Crystal & Symmetry & Method & Result \\
\hline
Ti & P6/mmm & DFT-r2SCAN & average Fermi velocity 2.239 10⁵ m/s \\
ordered Ag2PtIn0.5Al0.5 & P-6m2 & DFT (LDA) & E_f -0.18 eV atom⁻¹ \\
Ba-Mg-La compound BaMg3La2 & P4/mmm & AM05 & volume per atom 32.8 Å3/atom \\
Sr2ZnO2Cl2 & I4/mmm & DFT-PBEsol & elastic stiffness coefficient c13 31.76 GPa; elastic stiffness coefficient c33 75.16 GPa; elastic stiffness coefficient c44 28.45 GPa; Voigt-Reuss-Hill Poisson ratio ν_VRH 0.271; polycrystalline longitudinal sound velocity 4.910 km/s; transverse acoustic velocity v_T in polycrystalline form 2.753 km/s \\